Simulation summary

Task: estimate the Boltzmann equation in the hybrid HSE06 result for Mg₂GaAsN₄ (No. 31) (temperature: 500).
Answer: orientationally averaged κ_ph at T = 500 K from the BTE with HSE06 force constants 31.87 W/m-K, κ_L along the lowest-κ direction at 500 K (HSE06, BTE) 24.15 W/m-K, κ_L anisotropy (max/min) at 500 K from the HSE06 phonon BTE 1.50, HSE06 mean relative line width of the phonon modes at 500 K from the Peierls-Boltzmann equation 0.97 % and off-diagonal fraction κ_OD/κ_L at 500 K from phonon Boltzmann transport at the HSE06 level 1.13 %